Computed values

compound  functional  work of separation (WoS) [J/m^2]  minimum interfacial distance [angstrom]  potential step due to the interface dipole [eV]
rock-salt NiO(100) with a cubic Ag₃PO₄(110) overlayer  r2SCAN+rVV10  1.13  2.09  0.21